[PBE] Co₃P (I4̄): magnetization M = 0.72 μB per atom
[r²SCAN+rVV10] Ag₂SO₄ (Fddd): magnetization M = 0.00 μB per atom
[r²SCAN] Rb₂NaTaS₄ (Fddd): magnetization M = 0.00 μB per atom
[r²SCAN] Ac₂CuTcO₆ (P2₁/c): magnetization M = 0.00 μB per atom
[optB86b-vdW] IrTeBr (Pmmn): magnetization M = 0.00 μB per atom
[r²SCAN] ScAgSn (F4̄3m): magnetization M = 0.00 μB per atom
[r²SCAN] Li3Fe5S8 (P1): magnetization M = 0.19 μB per atom
[PBEsol] KNbOF₃ (P4mm): magnetization M = 0.00 μB per atom
[r²SCAN+U] LiNi₄O₅ (I4/m): magnetization M = 0.00 μB per atom
[r²SCAN+rVV10] Ba₃W₂O₉ (R3̄c): magnetization M = 0.00 μB per atom
[r²SCAN] KCu₄Se₃ (P4/mmm): magnetization M = 0.00 μB per atom
[r²SCAN] Y₂Re₃Ru (Cmcm): magnetization M = 0.00 μB per atom
[PBE] Rb₂FeF₆ (I4/mmm): magnetization M = 0.44 μB per atom
[PBE] LuPdZn (P-62m): magnetization M = 0.00 μB per atom
[r²SCAN] monoclinic KClO₃ (P2₁/m): magnetization M = 0.00 μB per atom
[r²SCAN] LiAl(SO4)2 (C2): magnetization M = 0.00 μB per atom
[r²SCAN+rVV10] Cs2RbP7 (Cm): magnetization M = 0.00 μB per atom
[r²SCAN+rVV10] MgIn₂F₄ (I4/mmm): magnetization M = 0.00 μB per atom
[r²SCAN] CuFeS₂ (F4̄3m): magnetization M = 0.00 μB per atom
[r²SCAN] K₃SrGaSn₃ (Cc): magnetization M = 0.00 μB per atom
[r²SCAN] LiBeAl2 (Cmcm): magnetization M = 0.00 μB per atom
[r²SCAN] SbOF (P2₁2₁2₁): magnetization M = 0.00 μB per atom
[PBE] Rb4OI2 (I4/mmm): magnetization M = 0.00 μB per atom
[r²SCAN+rVV10] Mg₃NiS₄ (Pm3̄m): magnetization M = 0.00 μB per atom
[r²SCAN] V₂MoB₄ (Immm): magnetization M = 0.00 μB per atom
[r²SCAN+rVV10] LiTl₂VO₄ (Cmc2₁): magnetization M = 0.00 μB per atom
[r²SCAN+D4] BiF5 (Pmmn): magnetization M = 0.00 μB per atom
[r²SCAN+rVV10] cooperite (PtS): magnetization M = 0.00 μB per atom
[r²SCAN+U] VTcF₆ (Fm3̄m): magnetization M = 0.00 μB per atom
[r²SCAN] LiHf2N (P63/mmc): magnetization M = 0.00 μB per atom
[r²SCAN+rVV10] Ti2Te2S (R-3m): magnetization M = 0.00 μB per atom
[PBE] RhPt₄Al₃ (Pbam): magnetization M = 0.00 μB per atom